Crystal, Symmetry, Theory, Result
Y6NS5, "C2/m, monoclinic", DFT (r2SCAN), enthalpy of formation -2.18 eV per atom
CsH2PO4, "P21/m, monoclinic", DFT (r2SCAN), O 2p electron count per atom (filled states) 5.1; barycentre of the filled part of the O 2p band referenced to the valence band edge E_v -2.70 eV
Sr5MnS6, "C2/m, monoclinic", r2SCAN+rVV10, net magnetic moment μ 0.00 μ_B/atom
BiMg2O4, "Fd-3m, cubic", DFT (r2SCAN), mean net atomic charge of Bi from Bader analysis 2.04 e; mean net atomic charge of Mg from Bader analysis 1.76 e; mean net atomic charge of O from Bader analysis -1.39 e